Computed values

Compound & Symmetry & Method & 400–700 nm absorption cross section per volume of a sphere in water in the small-particle limit [μm²/μm³] & 700–1350 nm absorption cross section per volume of a sphere in water in the small-particle limit [μm²/μm³] \\
\hline
Nb14MoGa & P4/mmm & r2SCAN & 13 & 3.2 \\
La4SiTe2S & P2/m & r2SCAN+rVV10 & 14 & 14 \\
AlNi4Nb & C2/m & r2SCAN & 9.1 & 6.0 \\
InY6Si2Se3 & C2/m & r2SCAN+rVV10 & 20 & 8.9 \\
BeSrAs2 & Fmm2 & r2SCAN & 12 & 4.3 \\
Ba2Cu7Al12 & P-6 & r2SCAN & 11 & 3.6 \\
Ga5CuRh6 & Cmmm & r2SCAN & 15 & 6.0 \\
ordered Pd7In0.5Ga0.5 & P4/mmm & r2SCAN & 18 & 3.6 \\
CeHf2N4 & Cmcm & r2SCAN & 14 & 1.9 \\
InZnRh4Sc2 & R-3m & r2SCAN & 18 & 4.7 \\
Cu2LuNaP2 & P-3m1 & r2SCAN & 13 & 1.3 \\
Nb2Ga3Ge & C2/m & r2SCAN & 10 & 4.1 \\
IrV2Ti & F-43m & r2SCAN & 9.8 & 3.6 \\
NiMnYC2 & I-4m2 & r2SCAN & 19 & 6.3 \\
PtNi3CaB & P6/mmm & r2SCAN & 17 & 5.8 \\
Pa3N4Se & P4/mmm & r2SCAN & 3.4 & 1.3 \\
Hg2KRbAs2 & P-3m1 & r2SCAN+rVV10 & 7.9 & 3.8 \\
ordered NiSb0.5As0.5 & Pbcm & r2SCAN & 21 & 4.3 \\
URb5O5 & C2/m & r2SCAN+U & 3.1 & 4.5 \\
GaZnBa & P-1 & r2SCAN & 14 & 5.4 \\
ZnSc4 & I4/mmm & r2SCAN & 21 & 8.2 \\
Zn2YCa & Fm-3m & r2SCAN & 19 & 9.3 \\
Ni5Cu3Zn3 & P1 & r2SCAN & 19 & 4.9 \\
AgVLa2N & P4/mmm & r2SCAN & 24 & 7.1 \\
Zr6CO & P-31c & r2SCAN & 16 & 5.2 \\
SnAu2CaGe & P4/nmm & r2SCAN & 17 & 7.4 \\
Sc2LaGe4 & Immm & r2SCAN & 12 & 6.5 \\
BiY4TeSe2 & P2/m & r2SCAN+rVV10 & 19 & 12 \\
SnMgY & I4/mmm & r2SCAN & 14 & 7.1 \\
Zn3Mg3Ca & P63/m & r2SCAN & 11 & 2.8 \\
Bi2La3Sb & Immm & r2SCAN+rVV10 & 11 & 4.7 \\
Cu3Ni & P-6m2 & r2SCAN & 19 & 4.0 \\